Within ωB97M-V/SMD//B3LYP-D4 with no outer waters and a literature proton hydration energy, the aqueous equilibrium [Fe(C3H4N2)(H2O)5]³⁺ ⇌ [Fe(C3H4N2)(OH)(H2O)4]²⁺ + H⁺ (ligand, in any protonation state: imidazole) (remark: this method missed its lab check; the method's mean absolute error on like measurements is 4.1 log units) is found to have an ionisation constant pKa at 25 °C of -7.7 and a standard molar Gibbs energy of reaction at 25 °C of -43.8 kJ mol⁻¹.
[Si(C2H4NO2)(OH)3](aq) + H2O ⇌ [Si(C2H4NO2)(OH)4]⁻(aq) + H⁺(aq) (ligand, in any protonation state: glycinate) was studied in ωB97M-V/SMD//B3LYP-D4 with 12 explicit outer waters plus a DLPNO-CCSD(T) correction found without them (remark: the same calculation in ωB97M-V/SMD missed its lab check; the method's mean absolute error on like measurements is 1.9 log units), where its ionisation constant pKa at 25 °C equals 9.2.
the loss of H⁺ from [VO(OH)(H2O)4]²⁺ to form [VO2(H2O)4]⁺ in aqueous solution was studied in LC-ωPBE-D3(BJ)/SMD//B3LYP-D4 with no outer waters and a literature proton hydration energy (remark: the same calculation in ωB97M-V/SMD missed its lab check; the method's mean absolute error on like measurements is 4.1 log units), where its ionisation constant pKa at 25 °C equals -9.5.
the dissociation of [Ni(CH2N5)(H2O)5]⁺ into [Ni(CH2N5)(OH)(H2O)4] and H⁺ in aqueous solution (ligand, in any protonation state: 5-aminotetrazolate) was studied in ωB97M-V/C-PCM//B3LYP-D4 with no outer waters and a literature proton hydration energy (remark: the same calculation in ωB97M-V/SMD missed its lab check), where its ionisation constant pKa at 25 °C equals 11.3.
[Si(C2H3O2)(OH)3](aq) + H2O ⇌ [Si(C2H3O2)(OH)4]⁻(aq) + H⁺(aq) (ligand, in any protonation state: acetate) was studied in r²SCAN-D4/SMD//B3LYP-D4 with 12 explicit outer waters (remark: the same calculation in ωB97M-V/SMD missed its lab check; the method's mean absolute error on like measurements is 2.6 log units), where its ionisation constant pKa at 25 °C equals 6.8.
Within ωB97M-V/SMD//B3LYP-D4 with 12 explicit outer waters, the aqueous-phase deprotonation step [Ta(C2O4)(OH)3(H2O)] → [Ta(C2O4)(OH)4]⁻ + H⁺ (ligand, in any protonation state: oxalate) (remark: this method missed its lab check; the method's mean absolute error on like measurements is 1.6 log units) is found to have an ionisation constant pKa at 25 °C of -0.3 and a standard molar Gibbs energy of reaction at 25 °C of -1.7 kJ mol⁻¹.
the dissociation of aqueous [Pb(OH)2(H2O)2] into [Pb(OH)3]⁻, H⁺ and H2O was studied in ωB97M-V/SMD//B3LYP-D4 with 12 explicit outer waters plus a DLPNO-CCSD(T) correction found without them (remark: the same calculation in ωB97M-V/SMD missed its lab check; the method's mean absolute error on like measurements is 1.9 log units), where its ionisation constant pKa at 25 °C equals 11.9.
the acid–base equilibrium C7H5O3⁻ ⇌ H⁺ + C7H4O3²⁻ in aqueous medium (ligand, in any protonation state: salicylate) was studied in ωB97M-V/SMD//B3LYP-D4 with no outer waters and a literature proton hydration energy (remark: this method missed its lab check; the method's mean absolute error on like measurements is 3.0 log units), where its ionisation constant pKa at 25 °C equals 19.9 and its standard molar Gibbs energy of reaction at 25 °C equals 113.7 kJ mol⁻¹.
the aqueous-phase deprotonation step [ZrF2(OH)2(H2O)2] → [ZrF2(OH)3(H2O)]⁻ + H⁺ was studied in r²SCAN-D4/SMD//B3LYP-D4 with 12 explicit outer waters (remark: the same calculation in ωB97M-V/SMD missed its lab check; the method's mean absolute error on like measurements is 2.6 log units), where its ionisation constant pKa at 25 °C equals 4.5.
aqueous-phase dissociation according to [Ce(C6H4O2)(H2O)7]⁺ ⇄ H⁺ + [Ce(C6H4O2)(OH)(H2O)4] + 2 H2O (ligand, in any protonation state: catecholate) was studied in r²SCAN-D4/SMD//B3LYP-D4 with no outer waters and a literature proton hydration energy (remark: the same calculation in ωB97M-V/SMD missed its lab check; the method's mean absolute error on like measurements is 4.0 log units; Ce's f orbital was held fixed, which can move it by several kJ/mol), where its ionisation constant pKa at 25 °C equals 11.4.
the aqueous equilibrium [Ru(C3H2O4)(H2O)4]⁺ ⇌ [Ru(C3H2O4)(OH)(H2O)3] + H⁺ (ligand, in any protonation state: malonate) was studied in PBE0-D3(BJ)/SMD//B3LYP-D4 with 12 explicit outer waters (remark: the same calculation in ωB97M-V/SMD missed its lab check; the method's mean absolute error on like measurements is 2.2 log units), where its ionisation constant pKa at 25 °C equals 4.4.
the aqueous equilibrium [Ir(OH)3(H2O)3] ⇌ [Ir(OH)4(H2O)2]⁻ + H⁺ was studied in r²SCAN-D4/SMD//B3LYP-D4 with 12 explicit outer waters (remark: the same calculation in ωB97M-V/SMD missed its lab check; the method's mean absolute error on like measurements is 2.6 log units), where its ionisation constant pKa at 25 °C equals 7.7.
[GeCl(OH)3](aq) + H2O ⇌ [GeCl(OH)4]⁻(aq) + H⁺(aq) was studied in PBE0-D3(BJ)/SMD//B3LYP-D4 with no outer waters and a literature proton hydration energy (remark: the same calculation in ωB97M-V/SMD missed its lab check; the method's mean absolute error on like measurements is 4.1 log units), where its ionisation constant pKa at 25 °C equals 6.0.
Within PBE0-D3(BJ)/SMD//B3LYP-D4 with 12 explicit outer waters, the aqueous equilibrium [Co(C2H3N3)(H2O)5]²⁺ ⇌ [Co(C2H2N3)(H2O)5]⁺ + H⁺ (ligand, in any protonation state: 1,2,4-triazole) (remark: the same calculation in ωB97M-V/SMD missed its lab check; the method's mean absolute error on like measurements is 2.2 log units) is found to have an ionisation constant pKa at 25 °C of 4.3.
the aqueous-phase deprotonation step [MoO2(H2PO4)(OH)(H2O)2] → [MoO2(HPO4)(OH)(H2O)2]⁻ + H⁺ (ligand, in any protonation state: phosphate) was studied in r²SCAN-D4/SMD//B3LYP-D4 with 12 explicit outer waters (remark: the same calculation in ωB97M-V/SMD missed its lab check; the method's mean absolute error on like measurements is 2.6 log units), where its ionisation constant pKa at 25 °C equals -0.8.
the aqueous-phase deprotonation step [TaCl(OH)4(H2O)] → [TaOCl(OH)3(H2O)]⁻ + H⁺ was studied in DLPNO-CCSD(T)/CBS//B3LYP-D4 plus ωB97M-V/SMD solvation with no outer waters and a literature proton hydration energy (remark: the same calculation in ωB97M-V/SMD missed its lab check; the method's mean absolute error on like measurements is 4.4 log units), where its ionisation constant pKa at 25 °C equals 1.6.
CH6N⁺ = CH5N + H⁺ in aqueous solution (ligand, in any protonation state: methylamine) was studied in ωB97M-V/SMD//B3LYP-D4 with 12 explicit outer waters plus a DLPNO-CCSD(T) correction found without them (remark: the method's mean absolute error on like measurements is 1.0 log units), where its ionisation constant pKa at 25 °C equals 10.5.
the aqueous equilibrium C2H4O3 ⇌ C2H3O3⁻ + H⁺ (ligand, in any protonation state: glycolate) was studied in ωB97M-V/C-PCM//B3LYP-D4 with no outer waters and a literature proton hydration energy (remark: the same calculation in ωB97M-V/SMD missed its lab check), where its ionisation constant pKa at 25 °C equals 5.2.
Within LC-ωPBE-D3(BJ)/SMD//B3LYP-D4 with no outer waters and a literature proton hydration energy, the aqueous equilibrium [Ru(SO4)(H2O)5]⁺ ⇌ [Ru(SO4)(OH)(H2O)4] + H⁺ (ligand, in any protonation state: sulfate) (remark: the same calculation in ωB97M-V/SMD missed its lab check; the method's mean absolute error on like measurements is 4.1 log units) is found to have an ionisation constant pKa at 25 °C of 1.4.
Within PBE0-D3(BJ)/SMD//B3LYP-D4 with 12 explicit outer waters, the reaction [Fe(H2O)6]³⁺ ⇌ [Fe(OH)(H2O)5]²⁺ + H⁺ in aqueous solution (remark: the same calculation in ωB97M-V/SMD missed its lab check; the method's mean absolute error on like measurements is 2.2 log units) is found to have an ionisation constant pKa at 25 °C of 0.6.
Within ωB97M-V/SMD//B3LYP-D4 with no outer waters and a literature proton hydration energy, the aqueous equilibrium C4H5NO2 ⇌ C4H4NO2⁻ + H⁺ (ligand, in any protonation state: succinimidate) (remark: this method missed its lab check; the method's mean absolute error on like measurements is 3.0 log units) is found to have an ionisation constant pKa at 25 °C of 11.0 and a standard molar Gibbs energy of reaction at 25 °C of 63.0 kJ mol⁻¹.
Within r²SCAN-D4/SMD//B3LYP-D4 with 12 explicit outer waters, the dissociation of [Fe(C3H2O4)(H2O)4]⁺ into [Fe(C3H2O4)(OH)(H2O)3] and H⁺ in aqueous solution (ligand, in any protonation state: malonate) (remark: the same calculation in ωB97M-V/SMD missed its lab check; the method's mean absolute error on like measurements is 2.6 log units) is found to have an ionisation constant pKa at 25 °C of 3.0.
Within ωB97M-V/SMD//B3LYP-D4 with no outer waters and a literature proton hydration energy, the loss of H⁺ from [Pd(NH3)2(H2O)2]²⁺ to form [Pd(NH3)2(OH)(H2O)]⁺ in aqueous solution (remark: this method missed its lab check; the method's mean absolute error on like measurements is 4.1 log units) is found to have an ionisation constant pKa at 25 °C of 2.8 and a standard molar Gibbs energy of reaction at 25 °C of 16.1 kJ mol⁻¹.
Within ωB97M-V/SMD//B3LYP-D4 with 12 explicit outer waters plus a DLPNO-CCSD(T) correction found without them, [RuO4](aq) + H2O ⇌ [RuO4(OH)]⁻(aq) + H⁺(aq) (remark: the same calculation in ωB97M-V/SMD missed its lab check; the method's mean absolute error on like measurements is 1.9 log units; a large T1 diagnostic; a relaxation didn't converge) is found to have an ionisation constant pKa at 25 °C of 15.8.